We ran DFT (PBE) on InAlPSb (Pmm2) (-2% biaxial strain in the (001) plane) (remark: without LO-TO splitting) and found that its top optical phonon is 367 cm⁻¹.

When tetragonal ordered CdZr$_{0.5}$Hf$_{0.5}$O$_3$ (No. 123) (on the lattice of Cd2ZrTiO6) is calculated with DFT (PBEsol), the mean distance to the nearest neighbour is 2.146 Å and the mean distance from the Hf site to its 6 nearest neighbours is 1.986 Å.

We ran DFT (PBE) on monoclinic ordered Ta$_{0.5}$Nb$_{0.5}$P (No. 8) (at 6 GPa) and found that its volume is 15 Å³ per atom.

When monoclinic ordered Mg$_{0.25}$Cd$_{0.75}$S$_{0.375}$Se$_{0.625}$ (No. 8) (+1% biaxial strain in the (001) plane) is calculated with MACE-MPA-0 (machine-learned potential), the energy relative to the unstrained cell is 1.046 meV/atom and the mean in-plane stress, positive in tension is 0.597 GPa.